First-principles data

compound & symmetry & case & functional & result & expt. \\
\hline
nickel aluminum oxide spinel & - & - & DFT (r2SCAN) & density ρ 4.44 g/cc; formation energy with respect to competing phases 70 meV per atom; cohesive energy of the solid 5.95 eV atom⁻¹ & density 4.52 g/cm³ (spinel, X-ray density) \\
BaO & F-43m & Cs on Ba's site & r²SCAN, against HSE06's band edges & acceptor transition level of the dopant relative to the valence-band maximum 0.90 eV; depth of the deepest CTL from the closest band edge 0.90 eV & - \\